Simulation summary

Crystal; Space group; System; Functional; Remark; Result; experimental value
Sn₂SiGe₃; P3m1; In_Sn (next to 3 Ge and 1 Sn), 1 out of 12; PET-MAD-S 1.6 (machine-learned potential); -; energy of substitution -0.13 eV; -
CoAl₅; P2/m; (001) surface plane, 13.0 Å slab; r²SCAN; -; mean density of states in a window of roughly ±0.2 eV centred on EF 0.503 states/eV per atom; -
Li₃Ag₂; P4/mmm; (110) surface plane, 4.5 Å slab; PBEsol; -; "mean nearest-neighbour distance 2.723 angstrom; separation of the film's two opposite outermost atomic planes 3.117 angstrom; minimum interatomic distance 2.639 angstrom"; -
GaAlO₃; R32; -; SevenNet-l3i5 (machine-learned potential); -; volume per atom 9.4 A^3/atom; -
zinc oxide; -; F_O, 1 out of 18; PBE+D3(BJ); -; "theoretical largest Eg near the Fermi energy 0.661 eV; theoretical E_LUMO − E_HOMO 0.000 eV"; undoped ZnO (P63mc): band gap = 3.2 eV (bulk)
Ba₃Si₄; P4₂/mnm; La_Ba (site 2 of 3), 1 out of 12; MACE-MPA-0 (machine-learned potential); -; energy of substitution -0.40 eV; -
Si₄C₃Ge; Pmm2; neutral Cuᵢ, 32-atom supercell, referenced to the pure elements; LDA; doubtful: it includes the strain energy of another functional's geometry; E_f 2.44 eV; -
wurtzite magnesium selenide; -; (112̄0) surface plane, 4.2 Å slab; PBE+D3(BJ); -; ionization potential (IP) 6.37 eV; -